[HSE] TmAgHfS4 (Imma) (remark: 4f levels left out): theoretical minimum direct energy gap = 1.63 eV, theoretical SOC-corrected band gap = 1.61 eV, theoretical direct band gap with SOC = 1.61 eV
[HSE] sodium cuprate(III) (C2/m): theoretical minimum direct energy gap = 2.91 eV, theoretical SOC-corrected band gap = 2.52 eV
[HSE] Sr2MnZrSe5 (Cmc2_1): theoretical minimum direct energy gap = 1.29 eV
[r²SCAN+rVV10] C9H12N8 (P-1): theoretical minimum direct energy gap = 3.20 eV
[r²SCAN] Cs2HoTmO4 (P-3m1) (remark: 4f levels left out): theoretical minimum direct energy gap = 3.55 eV
[HSE] Li3PaI2Cl6 (C2/m): theoretical minimum direct energy gap = 2.15 eV, theoretical SOC-corrected band gap = 1.79 eV, theoretical direct band gap with SOC = 1.79 eV
[HSE] C25H32F6NO2PRu (P1): theoretical minimum direct energy gap = 4.33 eV, theoretical SOC-corrected band gap = 4.21 eV
[HSE] KNaTl2Cl4 (P2/m): theoretical minimum direct energy gap = 4.37 eV, theoretical SOC-corrected band gap = 3.79 eV, theoretical direct band gap with SOC = 4.16 eV
[HSE] Sr6Br7Cl5 (Amm2): theoretical minimum direct energy gap = 5.91 eV, theoretical SOC-corrected band gap = 5.86 eV
[HSE] K2TcI4Cl2 (C2/m): theoretical minimum direct energy gap = 1.95 eV
[HSE] LiSr3SbO6 (R-3c): theoretical minimum direct energy gap = 5.41 eV, theoretical SOC-corrected band gap = 5.06 eV, theoretical direct band gap with SOC = 5.40 eV
[HSE] Tl3CeSm2S6 (C2/m) (remark: 4f levels left out): theoretical minimum direct energy gap = 2.70 eV
[HSE] HgZnS2 (P3m1): theoretical minimum direct energy gap = 1.43 eV, theoretical SOC-corrected band gap = 1.42 eV, theoretical direct band gap with SOC = 1.42 eV
[HSE] MnSb3(PO4)6 (P1): theoretical minimum direct energy gap = 3.17 eV, theoretical SOC-corrected band gap = 3.17 eV
[r²SCAN] PbInF4 (P-1): theoretical minimum direct energy gap = 3.10 eV, theoretical SOC-corrected band gap = 2.80 eV
[HSE] Mg2Cr2O7 (C2/m): theoretical minimum direct energy gap = 1.03 eV
[GW (G0W0 from r²SCAN)] Mg2Ge2As3P (C2): theoretical minimum direct energy gap = 1.98 eV, quasiparticle weight at the valence band maximum = 0.76, QP weight at the CBM = 0.78, theoretical SOC-corrected band gap = 1.95 eV, theoretical direct band gap with SOC = 1.95 eV
[r²SCAN] ThRu4Sb12 (Im-3): theoretical minimum direct energy gap = 0.81 eV, theoretical SOC-corrected band gap = 0.38 eV
[HSE] CdSb6S8I4 (P-1): theoretical minimum direct energy gap = 2.25 eV, theoretical SOC-corrected band gap = 2.00 eV, theoretical direct band gap with SOC = 2.08 eV
[HSE] CsNaB2Br8 (P-3): theoretical minimum direct energy gap = 5.96 eV, theoretical SOC-corrected band gap = 5.82 eV, theoretical direct band gap with SOC = 5.82 eV
[HSE] Ag3PtF7 (Cm): theoretical minimum direct energy gap = 3.00 eV, theoretical SOC-corrected band gap = 2.73 eV, theoretical direct band gap with SOC = 2.94 eV
[HSE] KGa3Br8 (C2/m): theoretical minimum direct energy gap = 4.10 eV, theoretical SOC-corrected band gap = 4.04 eV
[HSE] TlCuTiSe3 (P2_1/m): theoretical minimum direct energy gap = 0.96 eV, theoretical SOC-corrected band gap = 0.77 eV, theoretical direct band gap with SOC = 0.90 eV
[r²SCAN+rVV10] Cs3InSe3 (C2/m): theoretical minimum direct energy gap = 2.45 eV
[HSE] cubic perovskite BaVO3: theoretical minimum direct energy gap = 1.81 eV
[r²SCAN+rVV10] Cs2Gd2SeS3 (P3m1): theoretical minimum direct energy gap = 2.23 eV
[HSE] LiUCl6 (C2): theoretical minimum direct energy gap = 3.56 eV
[HSE] C14H17BrCl2N2S (P-1): theoretical minimum direct energy gap = 4.60 eV, theoretical SOC-corrected band gap = 4.57 eV
[HSE] KCaBO3 (P6_3/mmc): theoretical minimum direct energy gap = 5.20 eV, theoretical SOC-corrected band gap = 5.20 eV
[HSE] LiTl2PaS4 (P2/m): theoretical minimum direct energy gap = 2.39 eV, theoretical SOC-corrected band gap = 1.58 eV, theoretical direct band gap with SOC = 2.10 eV
[r²SCAN+rVV10] C6H12CuN6O10 (P-1): theoretical minimum direct energy gap = 1.48 eV
[HSE] Mn3Nb(PO4)4 (P1): theoretical minimum direct energy gap = 1.76 eV